[HSE] W3Mn in Fm-3m (remark: without LO-TO splitting): top optical phonon = 236 cm⁻¹
[HSE] Na2TlPSe4 in I-42m, under 2 GPa (remark: without LO-TO splitting): top optical phonon = 444 cm⁻¹